Computed values

CaHf2N4Sc(110) (Imma), 11.4 Å thin film
functional: DFT-LDA
remark: doubtful: it includes the strain energy of another functional's geometry
surface energy per unit area: 1.6 J m-2